Calculated properties

## baddeleyite (zirconia), $\mathrm{Mo_{Zr}}$, charge 0, spin 1, about C1 symmetry, nucleus: Zr with 7 O at 2.05 to 2.28 Å, 3.43 Å from the atom with the most spin
r2SCAN on HSE06 geometries results
remark: hardly checked against measurements for such a metal; the isotropic part is numerically unsure by about 3 MHz; the isotropic part lacks core polarization; in a test radical the isotropic part was over 25% off the all-electron value
⁹¹Zr Fermi contact term A$_{iso}$: -4.14 MHz